full-Heusler TiFe2Ge
functional: DFT (PBEsol)
formation energy: -0.6 eV/atom

Sc4P3S [No. 65]
functional: DFT-LDA
remark: doubtful: it includes the strain energy of another functional's geometry
formation energy: -1.8 eV/atom

NiB4 [R-3m]
functional: OFR2
formation energy: 0.0 eV/atom

C12H8Br2AgN4 [No. 2]
functional: DFT-LDA
remark: doubtful: it includes the strain energy of another functional's geometry
formation energy: 0.0 eV/atom

Ta3Nb3W4Mo4 [No. 65]
functional: HSE06 hybrid DFT
remark: doubtful: it includes the strain energy of another functional's geometry
formation energy: -0.1 eV/atom

Zn2GeTe4 [No. 121]
functional: r2SCAN meta-GGA
formation energy: -0.3 eV/atom

InSc2Ni [No. 123]
functional: MACE-MPA-0 (machine-learned potential)
formation energy: -0.5 eV/atom

TiNi2Si3 [No. 160]
functional: PET-OMat-S (machine-learned potential)
formation energy: -0.5 eV/atom

Ti2FeF9 [No. 164]
functional: WC
remark: doubtful: it includes the strain energy of another functional's geometry
formation energy: -3.0 eV/atom

W3Au [No. 223]
functional: r2SCAN meta-GGA
formation energy: 0.4 eV/atom

Sn3Te4 [No. 14]
functional: r2SCAN+rVV10
formation energy: -0.2 eV/atom

Ti4SnC2Se [No. 187]
functional: PET-MAD-S 1.6 (machine-learned potential)
formation energy: -1.0 eV/atom

YTiTaO6 [No. 102]
functional: SCAN
remark: doubtful: it includes the strain energy of another functional's geometry
formation energy: -3.5 eV/atom

Sr2Pd3Sb4 [No. 115]
functional: WC
remark: doubtful: it includes the strain energy of another functional's geometry
formation energy: -0.7 eV/atom

Zr3TaMn8 [R3m], spins ferromagnetic
functional: DFT (PBEsol)
formation energy: -0.2 eV/atom

Ga5Te6 [No. 12]
functional: optB88-vdW
remark: doubtful: it includes the strain energy of another functional's geometry
formation energy: -0.2 eV/atom

Ba3MgFe2O9 [P-3m1]
functional: HSE06 hybrid DFT
formation energy: -2.0 eV/atom

HfTi2Pt4Sb4 [No. 39]
functional: HSE06 hybrid DFT
formation energy: -1.0 eV/atom

MoNb9 [P4/mmm]
functional: SevenNet-l3i5 (machine-learned potential)
formation energy: 0.0 eV/atom

Ag5Cu3 [No. 10]
functional: HSE06 hybrid DFT
formation energy: 0.1 eV/atom

AgZnIn2 [No. 166]
functional: HSE06 hybrid DFT
formation energy: 0.0 eV/atom

Ti5Mo3C2N2 [No. 5]
functional: HSE06 hybrid DFT
remark: doubtful: it includes the strain energy of another functional's geometry
formation energy: -0.8 eV/atom

CH8N4O4Te [P-1]
functional: PBEsol+D3(BJ)
remark: doubtful: it includes the strain energy of another functional's geometry
formation energy: -0.6 eV/atom

Sc2Ir3In2 [R3m]
functional: r2SCAN meta-GGA
formation energy: -0.7 eV/atom